Simulation summary

NiZrF6 in Fm-3m, +1.5% biaxial strain in the (001) plane, other dimensions held by PET-OMat-S (machine-learned potential) -> energy relative to the unstrained cell 4.813 meV/atom, mean in-plane stress, positive in tension 2.955 GPa
Mg2HfO4 in C2/m, -0.75% biaxial strain in the (100) plane by SevenNet-l3i5 (machine-learned potential) -> energy relative to the unstrained cell 1.110 meV/atom, mean in-plane stress, positive in tension -1.819 GPa
Ti2Se3 in No. 167, +0.5% biaxial strain in the (0001) plane by MACE-MPA-0 (machine-learned potential) -> energy relative to the unstrained cell 0.353 meV/atom, mean in-plane stress, positive in tension 0.539 GPa
6H-silicon carbide, +2.4% biaxial strain in the (0001) plane by PET-OMat-S (machine-learned potential) -> energy relative to the unstrained cell 20.28 meV/atom, mean in-plane stress, positive in tension 12.24 GPa
wurtzite cadmium selenide in No. 186, -0.75% uniaxial strain along [11-20] by bond-order (force field) -> energy relative to the unstrained cell 0.295 meV/atom, uniaxial stress, positive in tension -0.476 GPa
Y2TeSeF2 in C2/m, +0.5% biaxial strain in the (010) plane by r²SCAN -> energy relative to the unstrained cell 0.467 meV/atom, mean in-plane stress, positive in tension 0.657 GPa
Ba2Te2SeS in P1, +1.2% biaxial strain in the (001) plane by PET-OMat-S (machine-learned potential) -> energy relative to the unstrained cell 1.335 meV/atom, mean in-plane stress, positive in tension 0.487 GPa
zirconium trisulfide (ZrS3) in No. 11, -1% uniaxial strain along [100] by DFT-LDA -> energy relative to the unstrained cell 0.728 meV/atom, uniaxial stress, positive in tension -1.207 GPa
3R-MoS2 in R3m, +1.5% uniaxial strain along [11-20] by DFT-LDA -> energy relative to the unstrained cell 2.435 meV/atom, uniaxial stress, positive in tension 3.153 GPa
zirconium germanate (ZrGeO4) in No. 65, +3% biaxial strain in the (001) plane, other dimensions held by rigid-ion Morse (force field) -> energy relative to the unstrained cell 36.42 meV/atom, mean in-plane stress, positive in tension 16.24 GPa
Li5CuO4 in No. 12, -1% biaxial strain in the (100) plane by GGA-PBEsol -> energy relative to the unstrained cell 0.936 meV/atom, mean in-plane stress, positive in tension -1.624 GPa
rhombohedral ScCuO2, -2.4% uniaxial strain along [1-100], other dimensions held by SevenNet-0 (machine-learned potential) -> energy relative to the unstrained cell 4.347 meV/atom, uniaxial stress, positive in tension -4.569 GPa
MgSnP2O8 in No. 12, -1% biaxial strain in the (100) plane by GGA-PBEsol -> energy relative to the unstrained cell 1.547 meV/atom, mean in-plane stress, positive in tension -2.199 GPa
chalcostibite copper antimony disulfide, -1.5% biaxial strain in the (001) plane, other dimensions held by PET-MAD-S 1.6 (machine-learned potential) -> energy relative to the unstrained cell 3.500 meV/atom, mean in-plane stress, positive in tension -1.852 GPa
Al5P3As2 in No. 160, +2.4% biaxial strain in the (0001) plane by r²SCAN -> energy relative to the unstrained cell 14.09 meV/atom, mean in-plane stress, positive in tension 4.249 GPa
GaAlP2 in P-4m2, -2.4% biaxial strain in the (110) plane, other dimensions held by GFN1-xTB (tight binding) -> energy relative to the unstrained cell 12.05 meV/atom, mean in-plane stress, positive in tension -3.960 GPa
Ag3AsSe4 in P-43m, -1.6% biaxial strain in the (111) plane by PET-OMAD-S (machine-learned potential) -> energy relative to the unstrained cell 2.792 meV/atom, mean in-plane stress, positive in tension -1.068 GPa
antimony trisulfide (Sb2S3) in No. 14, +1.6% biaxial strain in the (010) plane by rVV10 -> energy relative to the unstrained cell 2.695 meV/atom, mean in-plane stress, positive in tension 0.994 GPa
CsK2TlCl4 in No. 10, +0.8% biaxial strain in the (001) plane by r²SCAN+SOC -> energy relative to the unstrained cell 0.274 meV/atom, mean in-plane stress, positive in tension 0.158 GPa
Li2TeIBr5 in No. 8, +2% uniaxial strain along [100] by PBEsol+D3(BJ) -> energy relative to the unstrained cell 1.169 meV/atom, uniaxial stress, positive in tension 0.741 GPa
tungsten trioxide (WO3) in No. 113, -2.25% biaxial strain in the (100) plane, other dimensions held by GGA-PBEsol -> energy relative to the unstrained cell 11.28 meV/atom, mean in-plane stress, positive in tension -0.575 GPa
Ta4W in No. 166, -3% uniaxial strain along [11-20] by r²SCAN+SOC (remark: doubtful) -> energy relative to the unstrained cell 9.497 meV/atom
SiGe in No. 69, -1.5% biaxial strain in the (001) plane, other dimensions held by GFN1-xTB (tight binding) -> energy relative to the unstrained cell 5.949 meV/atom, mean in-plane stress, positive in tension -2.707 GPa
SrZn2O3 in No. 71, -4.5% biaxial strain in the (001) plane, other dimensions held by vdW-DF2 -> energy relative to the unstrained cell 48.49 meV/atom, mean in-plane stress, positive in tension -13.93 GPa
zinc-blende gallium antimonide in No. 216, +3.6% shear strain between [001] and [110] by N12 -> energy relative to the unstrained cell 4.424 meV/atom, shear stress 1.416 GPa
In3AlAs4 in No. 160, +1.6% uniaxial strain along [11-20] by PET-OMat-S+D3(BJ) (machine-learned potential) -> energy relative to the unstrained cell 1.493 meV/atom, uniaxial stress, positive in tension 1.133 GPa
Si3C in No. 115, +1.6% biaxial strain in the (001) plane by PBEsol+D3(BJ) -> energy relative to the unstrained cell 4.041 meV/atom, mean in-plane stress, positive in tension 3.131 GPa
In3Al2P2Sb3 in No. 160, +3% uniaxial strain along [1-100] by r²SCAN -> energy relative to the unstrained cell 5.150 meV/atom, uniaxial stress, positive in tension 2.003 GPa
Zr2As in I4/mmm, +2% uniaxial strain along [001], other dimensions held by PET-OMAD-S (machine-learned potential) -> energy relative to the unstrained cell 5.465 meV/atom, uniaxial stress, positive in tension 4.532 GPa
Nb3Te2 in No. 139, +2% biaxial strain in the (001) plane, other dimensions held by rVV10 (remark: doubtful) -> energy relative to the unstrained cell 14.63 meV/atom
LiSb3O4Cl2 in Amm2, +3% biaxial strain in the (100) plane, other dimensions held by MACE-MPA-0 (machine-learned potential) -> energy relative to the unstrained cell 9.621 meV/atom, mean in-plane stress, positive in tension 2.860 GPa
L21 Fe2GaV, -1.5% biaxial strain in the (001) plane by r²SCAN (remark: doubtful) -> energy relative to the unstrained cell 7.582 meV/atom